First-principles data

When a (0 1 0) slab of orthorhombic PbSr3Se4 (Cmcm) is calculated with r2SCAN+rVV10, the ionization potential (IP) is 4.79 eV.
We ran r2SCAN on a (01-12) slab of rhombohedral AuYO2 (R-3m) and found that its ionization potential (IP) is 5.31 eV.
When a (0001) slab of hexagonal NaCs2As (P63/mmc) is calculated with r2SCAN+rVV10, the ionization potential (IP) is 1.66 eV.
When the (21-34) surface of Sc3RhO6 (R-3) is calculated with r2SCAN, the ionization potential (IP) is 4.45 eV.
When a (1 0 0) slab of orthorhombic TaSn8Ti3O16 (C222) is calculated with r2SCAN+U, the ionization potential (IP) is 3.88 eV.
We ran r2SCAN on a (1 1 1) slab of tetragonal CuLa15O24 (I4/m) and found that its ionization potential (IP) is 4.79 eV.
We ran r2SCAN on the (0001) surface of CH (P-3m1) and found that its ionization potential (IP) is 4.82 eV.
When the (0001) surface of TlYS2 (R-3m) is calculated with r2SCAN+rVV10, the ionization potential (IP) is 4.50 eV.
We ran r2SCAN on a (0 0 1) slab of orthorhombic lead hafnate (PbHfO3) (Pbam) and found that its ionization potential (IP) is 5.23 eV.
When a (0 1 0) slab of orthorhombic ferric arsenate (FeAsO4) (Pnma) is calculated with r2SCAN+U, the ionization potential (IP) is 8.35 eV.
We ran r2SCAN+U+rVV10 on the (001) surface of KNiVS4 (P42/mnm) (no spin) and found that its ionization potential (IP) is 4.43 eV.
We ran r2SCAN+rVV10 on a (0001) slab of trigonal Li2GeO6H6 (P-3) and found that its ionization potential (IP) is 5.87 eV.